O vacancy with added H and OH near the interface of SiO2 on the polar faces of 4H-SiC, 0.7 Å from interface 2 on the amorphous SiO2 side, C-face (000-1) 4H-SiC/SiO2 interface by HISS (remark: one site in one model; a lower structure may be missing; its depth differs with its charge; not checked against measurements) => passivation reaction energy (negative if exothermic) exchanging atoms with H2 molecules and O2 molecules (Fermi level at mid-gap of 4H-SiC) -5.83 eV, passivation reaction energy (negative if exothermic) from H2O (Fermi level at mid-gap of 4H-SiC) -3.07 eV